w-Al₀.₆₇Sc₀.₃₃N:La with La at 16.7% of cation sites ((0001) film at +1% biaxial strain, one quasi-random Al24Sc16La8N48 cell) was studied in DFT (r2SCAN) (remark: not checked against measurements), where its longitudinal bulk acoustic wave velocity along the c axis, open circuit equals 7.33 km/s.
Within DFT (LDA), Mg-Zr co-doped wurtzite AlN with 8.33% Mg and 8.33% Zr on the cation sites ((0001) film at 0% biaxial strain, one quasi-random Al40Mg4Zr4N48 cell) (remark: not checked against measurements) is found to have a longitudinal bulk acoustic wave velocity along the c axis, open circuit of 9.63 km/s.
Within DFT (LDA), Sc-doped wurtzite AlN with Sc on 50% of cation sites, confined to alternate (0001) planes (stress-free, Al24Sc24N48 cell) is found to have a longitudinal bulk acoustic wave velocity along the c axis, open circuit of 7.88 km/s.
Within DFT-PBEsol, w-GaN:La with La at 16.7% of cation sites ((0001) film at 0% biaxial strain, one quasi-random Ga40La8N48 cell) (remark: not checked against measurements) is found to have a longitudinal bulk acoustic wave velocity along the c axis, open circuit of 6.65 km/s.
w-ZnO (stress-free) was studied in DFT (LDA) (remark: not checked against measurements), where its longitudinal bulk acoustic wave velocity along the c axis, open circuit equals 6.58 km/s.
Within r²SCAN+rVV10, vacancy-compensated Be-doped wurtzite Al₀.₆₇Sc₀.₃₃N (Be on 12.5% of cation sites, vacancies on 4.17% of N sites) (stress-free, one quasi-random Al26Sc16Be6N46 cell) is found to have a longitudinal bulk acoustic wave velocity along the c axis, open circuit of 8.49 km/s.
wurtzite AlN with Ca on 16.7% of the cation sites and V on 8.33% of the cation sites (stress-free, one quasi-random Al36Ca8V4N48 cell) was studied in r²SCAN+rVV10, where its longitudinal bulk acoustic wave velocity along the c axis, open circuit equals 9.27 km/s.
w-AlN:B with B at 8.33% of cation sites (stress-free, one quasi-random Al44B4N48 cell) was studied in DFT (r2SCAN), where its longitudinal bulk acoustic wave velocity along the c axis, open circuit equals 11.23 km/s.